Simulation summary

Formula & Space group & Theory & Result & observed \\
\hline
Li2TiS2 & P-3m1 & r2SCAN meta-GGA & calculated least direct gap 0.76 eV & - \\
rhombohedral Al$_2$GaInSb$_4$ & R3m & r2SCAN+rVV10 & volume 30.3 Å³ per atom & - \\
monoclinic BaN$_6$ & C2/m & HSE06 hybrid DFT & calculated least direct gap 3.82 eV; density 2.89 g/cm³; energy above competing phases 129 meV/atom & BaN6 (P21/m): density = 3.22 g/cm³ \\
tetragonal FKNbO$_2$ & P4/mmm & r2SCAN+rVV10 & net magnetic moment 0.00 μB per atom & - \\
hexagonal CaCl$_6$Ra$_2$ & P$\bar{6}$2m & r2SCAN, of the electrons alone & birefringence 0.023; refractive index 1.782 & - \\
monoclinic Cl$_4$FInZr & C2/m & r2SCAN+rVV10 & formation energy -2.14 eV per atom & - \\
Rb2CdF4 & I4/mmm & r2SCAN+rVV10 & volume 18.9 Å³ per atom & - \\
half-Heusler MgAuSn & F-43m & DFT (PBEsol) & density 8.54 g/cm³; states at Fermi level 0.34 per eV per atom & - \\
LaLuCo4 & F-43m & a learned potential, at 300 K with vibrations, on a structure that the potential relaxed and DFT didn't & volume at 300 K with vibrations by a learned potential 15.95 Å³ per atom & - \\
YIn7P8 & F-43m & r2SCAN meta-GGA & formation energy -0.46 eV per atom & - \\
hexagonal B$_4$Li$_3$Mg & P$\bar{6}$m2 & r2SCAN with the coupling to phonons & Sommerfeld coefficient γ in r2SCAN 6.84 mJ/(mol K²) & - \\
orthorhombic BaBi$_2$HgK$_2$ & Pmc2$_1$ & r2SCAN+rVV10 & density 6.26 g/cm³; energy above competing phases -4 meV/atom; cohesive energy 2.33 eV/atom; states at Fermi level 0.01 per eV per atom & - \\